Computed values

r2SCAN+D4 gives a (10-11)-oriented surface of rhombohedral Ga1 Po2 Sb1 (R-3m, no. 166) a γ<sub>surf</sub> of 0.36 J m-2.

r²SCAN predicts that the (111) surface of KNa2P (Fm-3m) has a γ<sub>surf</sub> of 0.33 J m-2.

r²SCAN predicts that a (0001)-oriented surface of hexagonal As1 Mn2 Te1 (P-6m2, no. 187) has a γ<sub>surf</sub> of 0.37 J m-2.

r2SCAN+rVV10 gives a (10-10)-oriented surface of trigonal As1 In2 Sb1 (P3m1, no. 156) a γ<sub>surf</sub> of 0.50 J m-2.

r²SCAN gives a (110)-oriented surface of monoclinic Ca5 N4 Pm7 Sn2 Tl2 (P2/m, no. 10) a γ<sub>surf</sub> of 0.99 J m-2.

r²SCAN gives a (211)-oriented surface of cubic silicon tetrafluoride (I-43m, no. 217) a γ<sub>surf</sub> of 0.06 J m-2.

r²SCAN gives a (100)-oriented surface of LiNi<sub>2</sub>O<sub>4</sub> spinel a γ<sub>surf</sub> of 0.89 J m-2.

r²SCAN gives a (013)-oriented surface of orthorhombic Al1 Mn1 Si1 (Pnma, no. 62) (no spin) a γ<sub>surf</sub> of 2.39 J m-2.